Calculated properties

| compound | symmetry | case | functional | remark | result |
|---|---|---|---|---|---|
| MgScPt | P31m | Pd substituting for Pt (next to 6 Mg and 3 Sc), 1 in 18 | MS0 | - | density of states within about 0.4 eV of the Fermi level 0.705 states/eV per atom |
| (100) intermetallic MgPd5Zn2 surface | I4/mmm, #139 | thickness t = 6.1 Å | r2SCAN+D3(BJ)+SOC | doubtful | density of states within about 0.2 eV of the Fermi level 0.308 states/eV per atom |
| In3Al2As5 (indium aluminum arsenide) | C2/m, #12 | - | GAM | - | density of states within about 0.4 eV of the Fermi level 0.472 states/eV per atom |
| TiAuZnGa | Pmmm | Ag substituting for Zn, 1 in 8 | BEEF-vdW | - | density of states within about 0.4 eV of the Fermi level 0.661 states/eV per atom |
| GeCr2VSe6 | R3 | - | hybrid DFT (HSE06) | - | density of states within about 0.4 eV of the Fermi level 0.162 states/eV per atom; spin polarisation near the Fermi level 49.75 %; largest spin moment on one atom 3.136 μB |
| L12 trinickel silicide | - | ruthenium-on-nickel substitution, 1/24 substitution | DFT (PBEsol) | - | density of states within about 0.4 eV of the Fermi level 0.739 states/eV per atom |
| (100) intermetallic CoPd2 surface | C2/m, #12 | thickness t = 19.4 Å | DFT (r2SCAN) | - | mean distance to the nearest neighbour 2.522 Å; distance between the film's outermost nuclei 18.86 Å; shortest distance between two atoms 2.434 Å |
| (110) intermetallic MoCu surface | P4/mmm, #123 | thickness t = 3.6 Å | DFT (PBEsol) | - | work function 4.43 eV |
| RaMg2S3 (radium magnesium sulfide) | Immm, #71 | chlorine-on-sulfur substitution (6-fold site), 1/27 substitution | hybrid DFT (HSE06) | - | calculated widest gap near the Fermi level 3.030 eV; calculated gap between filled and empty levels 0.000 eV |
| intermetallic Co3Pt2Al | - | film, in (110) orientation,, ~8 Å slab cut parallel to the {110} planes of the tetragonal parent structure | DFT (r2SCAN) | - | density of states within about 0.2 eV of the Fermi level 0.644 states/eV per atom; spin polarisation near the Fermi level -45.91 %; largest spin moment on one atom 2.234 μB |
| Ta2AgF12 (tantalum silver fluoride) | P-1, #2 | - | SG4 | - | calculated band gap 0.00 eV |
| Mg5Zn3O8 (magnesium zinc oxide) | P2/m, #10 | lithium-on-magnesium substitution (site 2 of 3), 1/10 substitution | DFT-LDA | doubtful | net spin moment of the cell 0.453 μB; largest spin moment on one atom 0.058 μB |
| intermetallic MgHf2In3 | Cmmm, #65 | - | DFT (PBEsol) | - | elastic Debye temperature 283.9 K |
| Sc4TeSe3 | Pmmm, #47 | neutral vacant selenium site (site 1 of 2), 32 atoms per supercell | DFT (r2SCAN) | - | mean outward shift of the defect site's first shell of neighbours -0.181 Å; largest shift of a host atom 0.258 Å |
| WAg | Cmme | (100) surface, 6.3 Å film | r2SCAN+SOC | - | work function 4.06 eV |
| intermetallic TiTa5Pt2 | P-4m2, #115 | - | DFT (r2SCAN) | - | bulk modulus 231 GPa |
| IrAsTe | P213 | (001) surface, 15.4 Å film | DFT (r2SCAN) | - | calculated band gap 0.48 eV |
| (010) PdPtTe2Se2 surface | P21/c, #14 | thickness t = 6.5 Å | TASK | - | electron affinity 4.94 eV |
| ZrTi2PdO | I4/mcm | C substituting for O, 1 in 6 | HISS | - | density of states within about 0.4 eV of the Fermi level 0.552 states/eV per atom |
| Gd3YO6 | R-3 | Lu substituting for Y (site 2 of 2), 1 in 4 | DFT (r2SCAN) | - | substitution energy 0.02 eV |
| (110) AuCd-type PtMo surface | - | thickness t = 5.8 Å | MACE-MPA-0 (machine-learned potential) | - | surface energy 2.50 J/m² |
| HfGeO4 | I41/a | Ir substituting for Hf, 1 in 10 | DD-RSH-CAM | doubtful | calculated widest gap near the Fermi level 3.736 eV |
| chalcopyrite ZnSnP2 | I-42d | Si substituting for Zn, 1 in 8 | DFT (r2SCAN) | - | substitution energy 2.06 eV |
| Sc3Hf5P8 (scandium hafnium phosphide) | R-3m, #166 | - | DFT (PBEsol) | - | bulk modulus 134 GPa |